Calculated properties

crystal & system & theory & remark & adsorption energy before reaction (negative if bound) [eV] & reaction energy (from the separated reactants to the separated products) [eV] & reaction energy (from the separated reactants to the adsorbed products, before desorption) [eV] & desorption energy of the gaseous product [eV] \\
\hline
α-cristobalite SiO2(101) with 4.9 single silanols per nm² & reaction O-H* + ZnMe2 → O-ZnMe* + CH4 (first ligand exchange), 1.63 nm² cell & HSE06-D3(BJ)//r²SCAN+rVV10 with a ωB97M-V cluster correction & not checked against measurements & -0.56 & -1.33 & -1.47 & 0.15 \\